Crystal, Symmetry, Functional, Calculated E_onset − Eg [eV], Threshold energy for direct absorption of 10 per micrometer [eV], Optical absorption coefficient for vertical transitions at a wavelength of 589 nm [per μm], Ideal solar cell efficiency for a 0.5 μm thick absorber with direct absorption only [%]
triclinic Cr4Mn5O12, "P-1, No. 2", r2SCAN+U shifted to the HSE06 gap, 0.30, 5.02, 0.00, 10.2